Computed values

| Formula | Symmetry | System | Method | Result |
|---|---|---|---|---|
| TaSnS4 | P21/m | sheet, 1 layer | r2SCAN+D3(BJ) | cleaving energy 0.36 J/m2 |
| Mn2CoZn | F-43m | (110) surface, 4.0 Å film | PBEsol+SOC | specific surface energy 2.28 J/m2 |
| S3SbSc | P21/m | ultrathin sheet, 2-layer | LDA | electron band mass 0.59 m₀ |
| Ge6STe5 | P1 | neutral Li in an interstitial position (Li_i), calculated in a cell of 24 atoms | PBEsol | displacement d_max of the most displaced host atom 0.643 Å |
| Pt2Te | C2/m | Pd substituting for Pt (8-fold site), 1 in 24 | HSE06 | substitution energy E_sub -0.24 eV |
| Al3Au3SSe5 | Cm | - | MACE-MPA-0 (machine-learned potential) | volume per atom 22.8 A^3/atom |
| AuInLa | - | (001) slab, around 12 Å in thickness, indices relative to the ordered structure's axes, outermost La exchanged for Sr | PBEsol | work function Φ 2.75 eV |
| Co4GaInY4 | C2 | - | PBEsol+DMFT | max. long-lived d moment (PM state) 0.268 Bohr magnetons; highest instantaneous on-site magnetic moment of the d electrons 1.461 Bohr magnetons; quasiparticle mass renormalisation 1.364 |